Calculated properties

ScGaAl₂N₄ (P3m1); PET-MAD-S 1.6 (machine-learned potential); elastic tensor component C44: 54.40 GPa; Poisson's ratio (Voigt–Reuss–Hill average): 0.310; longitudinal acoustic velocity (polycrystalline average): 8.437 km/s; polycrystalline transverse sound velocity: 4.427 km/s; ΘD (elastic): 650.8 K
Sn2Ge3Si3 (Pm), +1.2% biaxial strain in the (001) plane; PET-OMAD-S (machine-learned potential); elastic strain energy: 2.741 meV per atom; ⟨σ∥⟩ (tension positive): 1.487 GPa
Ca₂MnNiO₅ (Ima2); r²SCAN; net magnetic moment μ: 0.11 Bohr magnetons per atom
Na₆GeS (P6̄m2); PBEsol; theoretical density: 1.997 g/cm³; average nearest-neighbor distance: 2.928 Å; cell parameter a: 5.088 Å; lattice constant c: 8.998 Å; ⟨dNN⟩ (Ge site, 11-fold coordination): 3.124 Å